formula & symmetry & system & theory & remark & result \\
\hline
amorphous indium zinc oxide with an atomic In:Zn ratio of 1:3 & - & O atom (bonded to 4 Zn; to 3 Zn without the defect; 3.25 Å from the defect) at an O vacancy holding two H (charge +2; as one H on metal and a hydroxyl; the missing O was bonded to 4 Zn; nearest metals Zn at 1.9 Å, Zn at 1.9 Å, Zn at 2.1 Å, Zn at 3.2 Å and Zn at 3.4 Å) & DFT-r2SCAN & not checked against measurements; a learned potential made the glass; without the cell's charged background, about 0.2 eV higher per unit of positive charge; with the core hole its sign may differ & O 1s binding energy shift in the initial-state approximation, relative to the O mean in the pristine film -0.16 eV; O 1s binding energy shift in the initial-state approximation, relative to the same atom without the defect 0.67 eV \\
single Na atom adsorbed on W(100) & - & - & RPBE & the same calculation in r2SCAN+rVV10 missed its lab check on metal adatoms & E_ad, free-atom reference (negative for exothermic adsorption) -1.850 eV \\
elementary step CH3CH2I* → CH2CH2I* + H* on PF3-covered Ru(0001) with 2.9 preadsorbed PF3 per nm² & - & 1.02 nm² cell & optB88-vdW//rev-vdW-DF2 & the same calculation in rev-vdW-DF2 missed its lab check on clean surfaces' barriers & activation energy from the adsorbed reactant 1.04 eV \\
amorphous indium zinc oxide with an atomic In:Zn ratio of 1:2 & - & O atom (bonded to 1 In and 3 Zn; 2.65 Å from the defect) at interstitial H (charge -1; as H on metal; nearest metals Zn at 1.7 Å, Zn at 1.7 Å, Zn at 2.6 Å, Zn at 2.7 Å and Zn at 2.9 Å) & DFT-r2SCAN & such values missed their lab check; a learned potential made the glass; usually not the lowest form at this charge; includes a lasting rearrangement of the glass & nuclear quadrupole coupling constant C_Q of ¹⁷O -1.32 MHz; electric field gradient asymmetry parameter 0.85 \\
excess Ta atom in non-crystalline SiO2 & - & Fermi level at mid-gap & DFT-r2SCAN & not checked against measurements; a learned potential made the glass & ground-state charge state 1 e \\
amorphous gallium zinc oxide with an atomic Ga:Zn ratio of 1:5 & - & Zn atom (bonded to 4 O; 3.95 Å from the defect) at interstitial H (charge -1; as a hydroxyl; nearest metals Zn at 2.2 Å, Zn at 2.3 Å, Zn at 2.3 Å, Zn at 2.4 Å and Zn at 2.5 Å) & HSE06 on r²SCAN geometries & such values missed their lab check; a learned potential made the glass; it may ionize in a larger cell; metals trap two of the electrons, and in HSE06 such forms are almost never as stable as charge +1 & ⁶⁷Zn C_Q 21.6 MHz \\
hafnon (HfSiO4) & - & Hf-site Mn (Mn_{Hf}), net spin 4 μB at charge -1 and 5 μB at charge -2 & DFT-HSE06 & such energies were too low in their lab check & E_em for electron capture at q = -1 (vertical, if radiative) 2.88 eV; vertical optical transition energy for electron ionization at q = -2 5.50 eV; vertical optical emission energy, defect to valence band, charge -2 before capture 1.74 eV; E_abs for hole photoemission to the valence band from q = -1 (vertical) 4.37 eV \\
hexagonal La2O3 & P-3m1 & Hf on La's site next to interstitial O, in its lowest form at each charge & DFT-HSE06 & the supercell may bias an open shell's anisotropy; not checked against measurements & lowest eigenvalue of the elastic dipole tensor in charge state +2, with the Fermi level at the VBM (positive for lattice expansion) -1.6 eV; middle of the three eigenvalues of the elastic dipole P, charge state q = +2, Fermi level pinned at the VBM, P > 0 for expansion 3.1 eV; most positive principal value of the elastic dipole tensor for charge state +2, Fermi level pinned at the VBM (positive for an expansive defect) 10.5 eV \\